crystal & functional & remark & result \\
\hline
Si-terminated La$_{2}$SiO$_{5}$(010) covered by In(101) & r2SCAN+rVV10 & - & interfacial separation 2.19 Å \\
Pd(111)/tetragonal GeO$_{2}$(100) interface & r2SCAN+rVV10 with HSE06 band edges & this method failed a lab check: a barrier's change between two metals on one substrate & electron barrier height 0.37 eV; hole barrier height 3.38 eV \\
PtTeSe on phosphorene & r2SCAN+rVV10 with HSE06 band edges & - & barrier height for electrons going from phosphorene to PtTeSe -0.597 eV \\
ScAs/GaN(10-10) & r2SCAN meta-GGA & - & specific interfacial energy 1.30 J/m^2 \\
ZrOs/GaN(10-10) & r2SCAN with HSE06 band edges & this method failed its lab check & electron barrier height 0.80 eV; hole barrier height 2.35 eV \\
NiSi$_{2}$/AlGaN$_{2}$(0001) & r2SCAN meta-GGA & - & specific interfacial energy 1.30 J/m^2 \\
crystalline MoRu on amorphous ZrO2 with 4.5 O/nm² between them & r2SCAN meta-GGA & a learned potential made the glass & Φ$_{m}$,vac (separated metal slab) 5.338 eV; unrelaxed work of separation 2.909 J/m^2 \\
Ni$_{3}$Sn$_{4}$(001)/rhombohedral CuAlO$_{2}$(01-12) interface & r2SCAN+rVV10 & - & shortest film–substrate distance 2.09 Å; interfacial dipole energy 0.76 eV \\